Simulation summary

Crystal & Space group & System & Theory & Result \\
\hline
MnP2O8 & C2/c & - & r²SCAN+U and HSE06 & low-frequency dielectric constant 7.2 \\
monoclinic BaLa$_{2}$WO$_{7}$ & P2$_{1}$/c & - & DFT-r2SCAN & square root of the per-axis mean-square displacement (MSD) of Ba at 0 K 0.038 Å; square root of the per-axis mean-square displacement (MSD) of La at 0 K 0.033 Å; square root of the per-axis mean-square displacement (MSD) of W at 0 K 0.028 Å; square root of the per-axis mean-square displacement (MSD) of O at 0 K 0.059 Å \\
Mo2Se3S & P3m1 & electrons & HSE06 with spin–orbit coupling & largest ratio of power factor to scattering time at 300 K 12 ×10¹⁰ W/(m K² s); largest ratio of power factor to scattering time at 600 K 34 ×10¹⁰ W/(m K² s); largest ratio of power factor to scattering time at 900 K 54 ×10¹⁰ W/(m K² s) \\
PtSn4 & Ccce & at 300 K & DFT-r2SCAN & median phonon MFP for thermal transport 45 nm; median heat-carrier speed 1.6 km s⁻¹; median relaxation time τ of the heat carriers 23 ps \\
NZP-type BaTi$_{4}$(PO$_{4}$)$_{6}$ & - & - & DFT-r2SCAN & Frohlich coupling strength for holes 11.7; average LO phonon energy 79 meV \\
B33 HfPt & - & - & DFT-r2SCAN & avg. on-site spring constant k of Hf 156 N/m; avg. on-site spring constant k of Pt 150 N/m \\
rhombohedral GaRhF$_{6}$ & R$\bar{3}$ & electrons & HSE06 with spin–orbit coupling & largest ratio of power factor to scattering time at 300 K 18 ×10¹⁰ W/(m K² s); largest ratio of power factor to scattering time at 600 K 36 ×10¹⁰ W/(m K² s); largest ratio of power factor to scattering time at 900 K 43 ×10¹⁰ W/(m K² s) \\
rhombohedral HgInPSe & R3m & electrons & HSE06 with spin–orbit coupling & thermoelectric power at 300 K and a carrier density of 1e+18 cm⁻³ -142 μV/K; thermoelectric power at 300 K and a carrier density of 1e+19 cm⁻³ -46 μV/K \\
W3MoSe8 & P-6m2 & - & r²SCAN+rVV10 and r²SCAN & peak electromechanical coupling k² of the shear thickness mode 0.0 %; maximum effective transverse piezoelectric coefficient e$_{31}$,f 0.05 C/m2; highest piezoelectric harvester figure of merit 0 GPa \\
trigonal CaZn$_{2}$F$_{6}$ & P$\bar{3}$1m & - & DFT-r2SCAN & avg. on-site spring constant k of Ca 138 N/m; avg. on-site spring constant k of Zn 187 N/m; avg. on-site spring constant k of F 101 N/m \\
monoclinic Bi(SO$_{4}$)F & C2/m & - & DFT-r2SCAN & low-frequency dielectric constant 15.4 \\
triclinic SrMo$_{2}$O$_{5}$(SeO$_{3}$)$_{2}$ & P$\bar{1}$ & - & r²SCAN+rVV10 and r²SCAN & position of the strongest infrared absorption band 685 cm⁻¹; band strength A of the most intense IR absorption 3314 km/mol; total integrated IR intensity 14259 km/mol; highest polar LO phonon frequency 991 cm⁻¹ \\